Calculated properties

We ran PBE on the (010) facet of TaW (Imma, #74) (4.6 Å film) and found that its mean distance to the nearest neighbour is 2.650 Å, its distance between the film's outermost nuclei is 2.325 Å and its shortest distance between two atoms is 2.650 Å.
We ran PBE on the (001) facet of W2MoSi6 (Immm, #71) (9.7 Å film) and found that its mean distance to the nearest neighbour is 2.572 Å, its distance between the film's outermost nuclei is 7.976 Å and its shortest distance between two atoms is 2.532 Å.
We ran r²SCAN on the (11-20) facet of ordered Sc0.5Ga0.5N (P3m1, #156) (10.1 Å film) and found that its mean distance to the nearest neighbour is 1.951 Å, its distance between the film's outermost nuclei is 8.680 Å and its shortest distance between two atoms is 1.859 Å.
When the (110) facet of rock-salt ZnO (Fm-3m, #225) (9.0 Å film) is calculated with r²SCAN, the mean distance to the nearest neighbour is 2.046 Å, the distance between the film's outermost nuclei is 7.450 Å and the shortest distance between two atoms is 2.023 Å.
When the (11-20) facet of Pb3GeSn2 (P3m1, #156) (7.1 Å film) is calculated with PBE, the mean distance to the nearest neighbour is 2.910 Å, the distance between the film's outermost nuclei is 5.715 Å and the shortest distance between two atoms is 2.788 Å.
When a sheet of 1T-TaS2 (P-3m1) (2 layers) is calculated with PBE+D3(BJ), the mean distance to the nearest neighbour is 2.467 Å, the height between the outermost atoms is 8.880 Å and the mean spacing of the layers is 5.788 Å.
We ran PBEsol on the (110) facet of AuGaAl (P4mm, #99) (6.5 Å film) and found that its mean distance to the nearest neighbour is 2.604 Å, its distance between the film's outermost nuclei is 4.530 Å and its shortest distance between two atoms is 2.536 Å.
When the (11-20) surface of TiWC2 (R-3m) (4.5 Å film) is calculated with LDA, the mean distance to the nearest neighbour is 2.068 Å, the distance between the film's outermost nuclei is 3.078 Å and the shortest distance between two atoms is 2.025 Å.
We ran PBE on the (001) facet of IrPt2 (Immm, #71) (12.5 Å film) and found that its mean distance to the nearest neighbour is 2.704 Å, its distance between the film's outermost nuclei is 10.86 Å and its shortest distance between two atoms is 2.681 Å.
We ran PBE on the (110) facet of monteponite (CdO) (8.5 Å film) and found that its mean distance to the nearest neighbour is 2.316 Å, its distance between the film's outermost nuclei is 6.589 Å and its shortest distance between two atoms is 2.285 Å.
We ran PBEsol on the (100) surface of Co2ZrSi2 (I4/mmm) (3.7 Å film) and found that its mean distance to the nearest neighbour is 2.310 Å, its distance between the film's outermost nuclei is 2.457 Å and its shortest distance between two atoms is 2.213 Å.
We ran PBE on the (11-20) facet of CoAg (P-6m2, #187) (6.8 Å film) and found that its mean distance to the nearest neighbour is 2.487 Å, its distance between the film's outermost nuclei is 5.838 Å and its shortest distance between two atoms is 2.229 Å.
When the (010) facet of TiPtSi2 (Pmn21, #31) (10.9 Å film) is calculated with PBEsol, the mean distance to the nearest neighbour is 2.490 Å, the distance between the film's outermost nuclei is 9.358 Å and the shortest distance between two atoms is 2.421 Å.
When the (110) facet of face-centered cubic Au (17.2 Å film) is calculated with LDA, the mean distance to the nearest neighbour is 2.812 Å, the distance between the film's outermost nuclei is 15.56 Å and the shortest distance between two atoms is 2.772 Å.
We ran PBE on the (010) facet of MoPt2-type VPt2 (Immm, #71) (7.6 Å film) and found that its mean distance to the nearest neighbour is 2.651 Å, its distance between the film's outermost nuclei is 5.747 Å and its shortest distance between two atoms is 2.605 Å.
When the (100) facet of ordered NiGe0.5Si0.5 (Pmn21, #31) (6.8 Å film) is calculated with PBE, the mean distance to the nearest neighbour is 2.298 Å, the distance between the film's outermost nuclei is 5.230 Å and the shortest distance between two atoms is 2.247 Å.
We ran PBE+D3(BJ) on an isolated sheet of LiBiCl2Br2 (Cmmm, #65) (1 layer) and found that its mean distance to the nearest neighbour is 2.672 Å, its height between the outermost atoms is 4.202 Å, its lattice constant a is 3.939 Å and its lattice constant b is 8.582 Å.
We ran PBE on the (001) facet of LaLuO3 (Pnma, #62) (5.8 Å film) and found that its mean distance to the nearest neighbour is 2.175 Å, its distance between the film's outermost nuclei is 4.524 Å and its shortest distance between two atoms is 2.093 Å.
We ran PBE+D3(BJ) on an isolated sheet of Hf2TiSe6 (R-3, #148) (1 layer) and found that its mean distance to the nearest neighbour is 2.602 Å, its height between the outermost atoms is 3.155 Å and its lattice constant a is 6.336 Å.
We ran r²SCAN on the (010) facet of ordered In0.5Al0.25Ga0.25P (Cm, #8) (4.0 Å film) and found that its mean distance to the nearest neighbour is 2.344 Å, its distance between the film's outermost nuclei is 2.676 Å and its shortest distance between two atoms is 2.282 Å.
When the (001) facet of ScGe (Cmcm, #63) (11.2 Å film) is calculated with PBEsol, the mean distance to the nearest neighbour is 2.649 Å, the distance between the film's outermost nuclei is 9.690 Å and the shortest distance between two atoms is 2.516 Å.
We ran PBEsol on the (11-20) facet of GaBAs2 (R3m, #160) (3.7 Å film) and found that its mean distance to the nearest neighbour is 2.099 Å, its distance between the film's outermost nuclei is 2.696 Å and its shortest distance between two atoms is 1.978 Å.
We ran LDA on the (001) surface of RbF (Fm-3m) (13.7 Å film) and found that its mean distance to the nearest neighbour is 2.709 Å, its distance between the film's outermost nuclei is 10.95 Å and its shortest distance between two atoms is 2.692 Å.
When a sheet of W2S3Se (Cm) (1 layer) is calculated with PBE+D3(BJ), the mean distance to the nearest neighbour is 2.429 Å, the height between the outermost atoms is 3.312 Å, the lattice constant a is 3.190 Å and the lattice constant b is 5.520 Å.